DFT results

* unsupported 8-cation-layer Hf0.5Zr0.5O2 (011) slab cleaved from the antipolar Pbca phase, indexed on a 10.0 × 5.2 × 5.1 Å cell, Hf and Zr in alternate planes, with 6 H2O taken up on each face per 73 Å² cell: r2SCAN+rVV10 (remark: not checked against measurements; some molecules are loosely bound and turn easily; sensitive to the arrangement of H) effective coordination number (ECoN) of cation layer 1 from the higher-vacuum-level surface 6.3, effective coordination number (ECoN) of cation layer 2 from the higher-vacuum-level surface 6.8, effective coordination number (ECoN) of cation layer 3 from the higher-vacuum-level surface 6.8, effective coordination number (ECoN) of cation layer 4 from the higher-vacuum-level surface 6.9, effective coordination number (ECoN) of cation layer 5 from the higher-vacuum-level surface 6.9, effective coordination number (ECoN) of cation layer 6 from the higher-vacuum-level surface 6.8